DFT results

Within r2SCAN, MoS6Ta2 (space group P63/mcm) is found to have a crystallographic density D_x of 6.03 g/cm3, an energy relative to competing phases of 17 meV per atom, an atomisation energy per atom of 5.47 eV per atom and a Fermi-level density of states of 0.42 per eV per atom. Within r2SCAN+rVV10, HfLa2 (space group I4/mmm) is found to have a crystallographic density D_x of 8.29 g/cm3, an energy relative to competing phases of 199 meV per atom, an atomisation energy per atom of 4.85 eV per atom and a Fermi-level density of states of 1.20 per eV per atom.